Calculated properties

crystal & space group & theory & result \\
\hline
tetragonal InPd7Sb2P2 & I4/mmm & DFT (r2SCAN) & intraband plasma frequency 4.33 eV; r.m.s. Fermi speed 6.62 ×10⁵ m/s; resistivity–mean free path product (ρλ) 18.8 ×10⁻¹⁶ Ω m²; lowest plasma frequency ω_p 2.42 eV; largest principal plasma frequency 5.02 eV; resistivity × MFP along the best axis 14.2 ×10⁻¹⁶ Ω m² \\
NiRuAl2 & P4/mmm & DFT (r2SCAN) & CIELAB lightness 73; CIE a* 5; color parameter b* 5; CIELAB chroma 7 \\
κ-NiW4Hf9 & - & DFT (r2SCAN) & nickel electric field gradient (V_zz) 7.68 ×10²¹ V/m²; quadrupole asymmetry parameter for nickel 0.00; size of the Ni NMR quadrupolar coupling C_Q 30.1 MHz; max. NQR freq. (Ni) 15.0 MHz \\
tetragonal In2Ir4EuGe4 & I-42m & DFT (r2SCAN) & electron occupation of the 4p subshell per germanium atom 2.7; occupied Ge 4p band center relative to the valence band maximum -3.90 eV \\
Ca6Mg2In & P-3m1 & DFT (r2SCAN) & R(450 nm) 55 %; R(550 nm) 67 %; R(633 nm) 70 %; R(650 nm) 71 % \\
monoclinic K3Bi2P3O12 & C2/c & DFT (r2SCAN) & electron occupation of the 3p subshell per phosphorus atom 1.1; occupied P 3p band center relative to the valence band maximum -4.95 eV; electron occupation of the 2p subshell per oxygen atom 5.1; occupied O 2p band center relative to the valence band maximum -2.73 eV \\
tetragonal VCs2OF5 & I4mm & DFT (r2SCAN) & NN V–O separation 1.61 Å; NN V–F separation 1.84 Å; NN Cs–F separation 3.16 Å \\
orthorhombic Ni2Mg2Sc3 & Cmmm & DFT (r2SCAN) & incompressibility 65 GPa \\
rhombohedral NpK2I6 & R-3 & r²SCAN+rVV10 & size of the I NMR quadrupolar coupling C_Q 218 MHz; max. NQR freq. (I) 65.1 MHz \\
hexagonal Fe3Hf2Si & P63/mmc & DFT (r2SCAN) & real permittivity ε′ at 633 nm 0.98; imaginary part of the relative permittivity at 633 nm 25 \\
Cu(C4H4N2)(SCN) & P21 & r²SCAN+rVV10 & size of the S NMR quadrupolar coupling C_Q 35.8 MHz; max. NQR freq. (S) 17.9 MHz \\
Sr2NiIrGe2 & Ibam & r²SCAN+rVV10 & density of states at the Fermi energy 0.44 per eV per atom \\
tetragonal BiIn2Ca & I-4m2 & r²SCAN+rVV10 & ΔH_f -0.42 eV atom⁻¹ \\
rhombohedral Zn4Pt3 & R-3m & DFT (r2SCAN) & interband part of Im ε(ω) at a photon energy of 3 eV 8.6; interband part of Im ε(ω) at a photon energy of 5 eV 5.7 \\
BaYAu2 & P4/mmm & DFT (r2SCAN) & R(450 nm) 41 %; R(550 nm) 33 %; R(633 nm) 42 %; R(650 nm) 46 % \\
Sc2ZrAgO & P4/mmm & DFT (r2SCAN) & CIELAB lightness 77; CIE a* -3; color parameter b* -3; CIELAB chroma 4 \\
monoclinic ZnBi2F8 & C2/m & DFT (r2SCAN) & m_e* 1.30 m_0 \\
Ag5InSn & P4/mmm & DFT (r2SCAN) & density of states at the Fermi energy 0.34 per eV per atom \\
Ba3GaSn3 & C2/m & DFT (r2SCAN) & density of states at the Fermi energy 0.31 per eV per atom \\
trigonal La6Ge2RuS14 & P3 & DFT (r2SCAN) & hydrostatic pressure coefficient of the energy gap 0.2 meV/GPa; calculated hydrostatic deformation potential of the gap (dE_g/dlnV) -0.01 eV; bulk modulus 62.1 GPa \\
monoclinic beryllium polyphosphate (BeP2O6) & P21/c & DFT (r2SCAN) & NN P–O separation 1.48 Å; NN Be–O separation 1.61 Å \\
monoclinic PtRhLa4 & C2/c & DFT (r2SCAN) & intraband plasma frequency 2.71 eV; r.m.s. Fermi speed 3.03 ×10⁵ m/s; resistivity–mean free path product (ρλ) 21.6 ×10⁻¹⁶ Ω m²; lowest plasma frequency ω_p 2.32 eV; largest principal plasma frequency 2.97 eV; resistivity × MFP along the best axis 17.9 ×10⁻¹⁶ Ω m² \\
cubic YLa6Se8 & Fm-3m & r²SCAN+rVV10 & modulus of rigidity 34.0 GPa; tensile modulus 86.8 GPa; Poisson ratio 0.28; density 5.85 g/cm³; bulk modulus 65.2 GPa; universal elastic anisotropy (A_U) 2.1 \\
orthorhombic nickelous sulfate (NiSO4) & Pmn21 & r²SCAN+U & electron occupation of the 3d subshell per nickel atom 8.2; occupied Ni 3d band center relative to the valence band maximum -2.53 eV; electron occupation of the 3p subshell per sulfur atom 1.2; occupied S 3p band center relative to the valence band maximum -6.44 eV; electron occupation of the 2p subshell per oxygen atom 4.9; occupied O 2p band center relative to the valence band maximum -3.25 eV \\